formula & space group & case & functional & remark & result \\
\hline
MgAl2Se4 & I-42m & - & LDA & doubtful & directionally averaged hole effective mass (harmonic mean) 0.821 m₀ \\
TiRh & - & (001) surface slab, about 8 Å thick, with Ir for the outermost Rh & HSE06 & - & work function 4.60 eV \\
In$_{10}$Sn$_4$Bi & I4/m, No. 87 & neutral Bi interstitial (Bi$_{i}$), 30-atom cell, from the pure elements & BEEF-vdW & doubtful: it includes the strain energy of another functional's geometry & formation energy E$_f$ -1.13 eV \\
Y2ScN3 & P-3m1 & (11-20) surface, 6.7 Å film & r²SCAN & - & EA 1.66 eV \\